compound & symmetry & functional & result \\
\hline
tetragonal Ag₂HgI₄ & - & r2SCAN+rVV10, averaged at 300 K & ⟨mh*⟩ 0.91 m0 \\
half-Heusler HfPtSn & - & r2SCAN+rVV10, averaged at 300 K & ⟨mh*⟩ 0.639 m0 \\
InGaO3 & Pna21 & a calculation of effective masses (r2SCAN on HSE06's structure, without spin-orbit coupling) & ⟨mh*⟩ 19.46 m0; electron effective mass for density of states calculations 0.23 m0; m*e along the lightest axis 0.23 m0; m*e along the heaviest axis 0.24 m0; energy of the next band above the CBM at the same k-point, relative to the CBM 2.73 eV; density of states effective mass of holes mdh 18.67 m0 \\
scheelite-type PbMoO₄ & - & a calculation of effective masses (r2SCAN on HSE06's structure, without spin-orbit coupling) & ⟨mh*⟩ 1.67 m0; electron effective mass for density of states calculations 4.336 m0; m*e along the lightest axis 0.791 m0; m*e along the heaviest axis 13.681 m0; energy of the next band above the CBM at the same k-point, relative to the CBM 0.65 eV; density of states effective mass of holes mdh 4.883 m0 \\
monoclinic NbS₂BrCl & Cm & r2SCAN+D4, averaged at 300 K & ⟨mh*⟩ 1.37 m0 \\
monoclinic Na₂ZrTeO₆ & P2₁/c & r2SCAN, averaged at 300 K & ⟨mh*⟩ 4.18 m0 \\
orthorhombic InSbO₄ & Cmmm & a calculation of effective masses (r2SCAN on HSE06's structure, without spin-orbit coupling) & ⟨mh*⟩ 1.72 m0; electron effective mass for density of states calculations 0.23 m0; m*e along the lightest axis 0.20 m0; m*e along the heaviest axis 0.29 m0; energy of the next band above the CBM at the same k-point, relative to the CBM 4.00 eV; density of states effective mass of holes mdh 1.67 m0 \\
trigonal In₃SBr₇ & P3m1 & r2SCAN+rVV10, averaged at 300 K & ⟨mh*⟩ 4.58 m0 \\
tetragonal BaMn₂As₂ & I4/mmm & r2SCAN, averaged at 300 K & ⟨mh*⟩ 0.95 m0 \\
tetragonal CsSn₂IBr₄ & I4/mcm & r2SCAN+rVV10, averaged at 300 K & ⟨mh*⟩ 1.85 m0 \\
Tl2ICl & P4/mmm & r2SCAN+rVV10, averaged at 300 K & ⟨mh*⟩ 0.56 m0 \\
trigonal BiSbSe₂Br₂ & P3m1 & r2SCAN+rVV10, averaged at 300 K & ⟨mh*⟩ 1.24 m0 \\